{"formula": "CdZnSi₂As₄", "sg": "I-4, tetragonal", "case": "carriers: holes", "xc": "PBEsol, with HSE06's band energies", "acoustic-phonon share of the inverse hole mobility 1/μh (nearest 5%) [%]": 10, "m*_DOS,h (HSE06 bands) [m₀]": 0.46}